| Crystal | System | Theory | Remark | Result |
|---|---|---|---|---|
| Ti(CH3)(ads) + H(ads) → Ti(ads) + CH4(ads) on Al-terminated Al3Ti(110) | - | harmonic transition-state theory on r²SCAN+rVV10//rev-vdW-DF2 | the same calculation in rev-vdW-DF2 missed its lab check on barriers; the saddle is only one stage's, and another may be higher; DFT didn't follow the whole path | log10 of the forward rate constant in s⁻¹ at 200 °C, per site at unit coverages 7.1; log10 of the forward rate constant in s⁻¹ at 300 °C, per site at unit coverages 8.3; log10 of the forward rate constant in s⁻¹ at 400 °C, per site at unit coverages 9.1; 300 °C reverse rate constant per site at unit coverages, log10(k/s⁻¹) 7.8 |
| SiH3Cl_ads → SiH3_ads + Cl_ads on silicon-terminated Mo3Si(110) | - | harmonic transition-state theory on optB88-vdW//rev-vdW-DF2 | the same calculation in rev-vdW-DF2 missed its lab check on barriers | log10 of the rate constant of the forward reaction in s⁻¹ at 200 °C 10.1; log10 of the rate constant of the forward reaction in s⁻¹ at 300 °C 10.6; log10 of the rate constant of the forward reaction in s⁻¹ at 400 °C 10.9; 300 °C reverse rate constant per site at unit coverages, log10(k/s⁻¹) 11.1; log10 of the probability of reaction per surface impingement from the gas at 300 °C 0.0 |
| dissociation of adsorbed Zn(C2H5)(acac) into adsorbed Zn(C2H5) and adsorbed acetylacetonate on the (111) surface of Rh | acac: acetylacetonate | harmonic transition-state theory on r²SCAN+rVV10//rev-vdW-DF2 | the same calculation in rev-vdW-DF2 missed its lab check on barriers; the slab's lower magnetic state isn't used | log10 of the rate constant of the forward reaction in s⁻¹ at 200 °C 9.0; log10 of the rate constant of the forward reaction in s⁻¹ at 300 °C 9.7; log10 of the rate constant of the forward reaction in s⁻¹ at 400 °C 10.2; 300 °C reverse rate constant per site at unit coverages, log10(k/s⁻¹) 10.9; log10 of the probability of reaction per surface impingement from the gas at 300 °C 0.0 |
| the reaction IrH(PF3)2* → Ir(PF3)2* + H* on Ir(111) | - | harmonic transition-state theory on r²SCAN+rVV10//rev-vdW-DF2 | the same calculation in rev-vdW-DF2 missed its lab check on barriers | log10 of the rate constant of the forward reaction in s⁻¹ at 200 °C 11.5; log10 of the rate constant of the forward reaction in s⁻¹ at 300 °C 11.8; log10 of the rate constant of the forward reaction in s⁻¹ at 400 °C 12.0; 300 °C reverse rate constant per site at unit coverages, log10(k/s⁻¹) 11.7 |